First-principles data

An O atom (bonded to 1 In, 1 Ga and 1 Zn at 1.96 to 2.03 Å) in low-density a-InGaZnO4 model with ρ = 5.24 g·cm⁻³ (defect-free, quenched sample 2) was studied in r2SCAN with semicore states (remark: such values missed their lab check; a learned potential made the glass), where its C_Q(¹⁷O) equals -3.74 MHz.